Calculated properties

1. GaAs, Ga$_\text{As}$–C$_\text{As}$ pair, Cs geometry, charge q = +1: r²SCAN (remark: the structure may be metastable in r2SCAN; the ground state's spin is unsure) mean bond length d_C–Ga from the defect C to its 4 nearest Ga atoms (64-atom host supercell, 1×1×1 k-mesh) 2.038 Å, total spin magnetic moment 0 μB